DFT results

| Compound | Symmetry | Method | Volume [Å3/atom] |
|---|---|---|---|
| orthorhombic CaRhAs2 | #62 | DFT (r2SCAN) | 20.3 |
| orthorhombic V3IrN | #63 | DFT (r2SCAN) | 11.9 |
| Tl2HgF4 | Cmmm | DFT (r2SCAN) | 23.1 |
| orthorhombic Mg3Rh2Ga3 | #63 | DFT (r2SCAN) | 16.5 |
| hexagonal RaSrMn2O6 | #194 | r2SCAN+U | 12.6 |
| orthorhombic Li4NAt | #57 | DFT (r2SCAN) | 18.8 |
| monoclinic ScInF4 | #15 | DFT (r2SCAN) | 16.1 |
| monoclinic Y5Tc2O12 | #12 | DFT (r2SCAN) | 13.0 |
| tetragonal K2NbF6 | #136 | DFT (r2SCAN) | 19.1 |
| monoclinic Rh6B3As | #11 | DFT (r2SCAN) | 12.2 |
| monoclinic V3C2 | #11 | DFT (r2SCAN) | 10.2 |
| tetragonal Sr2AlTaO6 | #123 | DFT (r2SCAN) | 12.0 |
| monoclinic YCu11Si | #12 | DFT (r2SCAN) | 12.9 |
| orthorhombic MgRhGe | #62 | DFT (r2SCAN) | 16.2 |
| orthorhombic LaGaSnGe | #47 | DFT (r2SCAN) | 23.8 |
| Rh4AsP | P4/mmm | DFT (r2SCAN) | 14.7 |